Crystal  System  Method  Remark  IR intensity per cell from the dynamic dipole normal to the surface [km/mol]
(101) surface of α-cristobalite SiO2 with 4.9 Q³ silanols/nm²  band of the bend of OH bonded to Ru and Si (one mode per cell) at the reacting site before the step O-Ru(C5H5)* + HCOOH → O-Ru(O2CH)* + CpH (earlier: RuCp2 binds at O-H and loses Cp as CpH), computational cell 1.6 nm² in area  PBEsol  not checked against measurements  7.7
Si(100)-(2×1) with the dangling bond of each dimer atom saturated by H  band of the skeletal bend at N bonded to two C and Hf (mixed with the skeletal bend at Hf bonded to three N and Si; the 2nd highest in wavenumber of 3 such; one mode per cell) at the reacting site after the step Si-H* + Hf(NEt2)4 → Si-Hf(NEt2)3* + HNEt2, computational cell 1.2 nm² in area  rev-vdW-DF2  not checked against measurements; the product may have lower forms  3.2